Simulation summary

Calculations on Co3NiCu3Ag (space group P-6m2) with LDA (VWN) yield a density of states within about 0.2 eV of the Fermi level of 0.872 states/eV per atom, a spin polarisation near the Fermi level of -62.02 % and a largest spin moment on one atom of 1.576 μB.